DFT results

BiO2 (C2/c) was studied in AMSET without the carriers' screening of phonons (r2SCAN's bands fitted to HSE06's, with spin-orbit coupling), where its mobility of electrons at 900 K by AMSET equals 3 cm²/(V s), its peak power factor with electrons at 900 K by AMSET equals 4.1 μW/(cm K²), its Seebeck coefficient with 10¹⁹ electrons per cm³ at 900 K by AMSET equals -448 μV/K, its peak figure of merit with electrons at 900 K for an assumed lattice equals 0.30, its mobility of electrons at 900 K by AMSET along the second-best axis equals 3 cm²/(V s) and its rate at which polar phonons scatter electrons in the pure crystal at 900 K equals 561.1 per ps.
In experiments on PtO2 (P-3m1), the density is 10.2 g/cm³. CdI2-type PtO2 was studied in rev-vdW-DF2, where its density equals 10.67 g/cm³ and its energy above competing phases equals 48 meV/atom.
Experimentally, Hf2S (P63/mmc) has a density of 11 g/cm³ (x-ray). Within r²SCAN, Hf2S (P63/mmc) is found to have a density of 11.13 g/cm³, an energy above competing phases of -43 meV/atom and a states at Fermi level of 0.37 per eV per atom.
Within r²SCAN, RbNbO2F2 (Pc) is found to have a volume of 15.9 Å³/atom.